Computed values

BeB2S4 (P42/m) by r2SCAN => density 1.57 g/cm³, energy above competing phases 142 meV/atom, cohesive energy 4.56 eV/atom
MgCdSi$_2$AsP$_3$ (P1) by r2SCAN => density 3.47 g/cm³, cohesive energy 3.53 eV/atom
Sn$_4$AsP$_3$ (R-3) by r²SCAN+rVV10 => density 4.77 g/cm³, energy above competing phases 40 meV/atom, cohesive energy 3.48 eV/atom
Hf$_3$O$_2$ (R-3c) by r2SCAN => density 13.59 g/cm³, energy above competing phases 159 meV/atom, cohesive energy 7.10 eV/atom, states at Fermi level 0.13 per eV per atom
W$_3$O$_8$ (Cmmm) by r2SCAN => density 7.66 g/cm³, energy above competing phases 35 meV/atom, cohesive energy 6.49 eV/atom, states at Fermi level 0.26 per eV per atom
CuAlGe$_2$N$_4$ (Pc) by r²SCAN+rVV10 => density 5.58 g/cm³, energy above competing phases 51 meV/atom, cohesive energy 4.90 eV/atom
Au$_3$NbTe$_4$ (P2) by r²SCAN+rVV10 => density 8.07 g/cm³, energy above competing phases 173 meV/atom, cohesive energy 3.60 eV/atom, states at Fermi level 0.18 per eV per atom
(B4P5H20)(BF4) (P1) by r2SCAN => density 1.29 g/cm³, energy above competing phases -23 meV/atom, cohesive energy 3.49 eV/atom